Formula	Theory	Remark	Grain boundary energy per unit area [J m⁻²]	V_exc per unit area [angstrom]
Σ37 (743)[-111] symmetric tilt grain boundary in bcc Mo	r²SCAN	this method missed its lab check	1.596	0.15
Σ5 (740)/(810)[001] asymmetric tilt grain boundary in fcc Cu	r²SCAN	this method missed its lab check	1.017	0.32